formula	case	functional	remark	result
Ru on the Sc sublattice at the Σ5 (210)[001] symmetric tilt GB of Cu3Au-type Al<sub>3</sub>Sc	solute at the Sc site with the most free volume, 1 atom per 1.12 nm²	r²SCAN	not checked against measurements	solute segregation energy, referenced to a substitutional site in bulk Al<sub>3</sub>Sc (negative values favour segregation) -0.47 eV
fcc Cu(111)–C40 TaSi<sub>2</sub>(0001) contact	written bottom/top, 13:4 surface unit cells matched, mismatch strain up to 2.4%, each crystal twisted by 14° from the previous one (close-packed rows)	r²SCAN	this method missed its lab check; an idealized interface	work of adhesion between lower Cu and upper TaSi<sub>2</sub> 2.81 J m⁻²